Simulation summary

1. Cd2AsI [R3m, No. 160]: rSCAN (remark: doubtful: the gap is so narrow that the bands may be crossed or inverted) computed band gap 0.1 eV